DFT results

Compound	Case	Theory	Remark	Quadrupole coupling C_Q of ¹⁷O [MHz]	Field-gradient asymmetry η
amorphous InGaZnO4 of low density (5.53 g/cm³)	O atom (bonded to 2 In, 1 Ga and 1 Zn at 1.91 to 2.42 Å), defect-free, quenched sample 7	r²SCAN	such values missed their lab check; a learned potential made the glass; the sign means little, as η is near 1	-2.72	0.97